Simulation summary

crystal; space group; system; method; computed band-gap energy [eV]
CdZn5O6; C222; on the lattice of MgZn5O6; RS-DDH+SOC; 2.4
Ba2TaO4; No. 139; at 2 GPa; DFT (PBEsol); 0.0
RhCu; No. 129; -; optB86b-vdW; 0.0
KNa2P; No. 225; -; HSE06 hybrid DFT; 1.7
AlIn3Ga2As2P4; No. 5; -; HSE06 hybrid DFT; 1.6
BaPbSO6; No. 149; -; HISS+SOC; 4.2
Ga2Al2In3P7; No. 44; -; DFT-LDA; 1.3
LiBeP; No. 129; +1.5% uniaxial strain along [001]; HSE06@PBE; 1.9